Calculated properties

At the PBEsol level, WPt [Pmma] (on the lattice of VPt) (remark: doubtful: the average over energy may be far from the value at the Fermi level itself, and can even change the other way) shows an electronic density of states near the Fermi level (within about 0.2 eV) of 0.593 states/eV per atom.